DFT results

[ωB97X-D3(BJ)] gaseous SiMe2Cl⁺, singlet, cation of: chlorodimethylsilicon: zero-point vibrational energy = 2.046 eV
[scalar-relativistic Hartree-Fock] neutral As atom interacting with a neutral Zr atom in vacuum, lowest-energy state found, separate α and β spatial orbitals (remark: unlike r2SCAN's): net number of unpaired spins at a separation of 1 Å = 3
[HSE06 hybrid DFT] β-Ga2O3 [C2/m], As on O's site, on the O site with 3 Ga neighbours at a mean 1.91 Å, net spin 1 μB at charge 0 and 0 μB at charge -1 (remark: one charge is never the lowest (negative U); such values missed their lab check): relaxation energy in charge state 0, from the equilibrium geometry of charge state -1 = 1.03 eV, SHR in charge state 0, from the geometry of charge state -1 = 35, effective phonon energy at charge 0, 0/-1 configuration coordinate = 23 meV, relaxation energy in charge state -1, from the equilibrium geometry of charge state 0 = 1.09 eV, SHR in charge state -1, from the geometry of charge state 0 = 35, effective phonon energy at charge -1, 0/-1 configuration coordinate = 25 meV
[r2SCAN+rVV10] hydroxylated α-Al2O3(0001), with 15.3 bridging OH per nm², band of the O-H stretch of hydrogen-bonded OH bonded to two Al (the lower in wavenumber of 2 such; one mode per cell) at the reacting site after the step O-H* + O-MoF5* → (O)2MoF4* + HF (earlier: MoF6 binds at O-H and loses F as HF), 1.4 nm² cell (remark: not checked against measurements; the product may have lower forms): IR intensity per cell with the field normal to the surface = 48 km/mol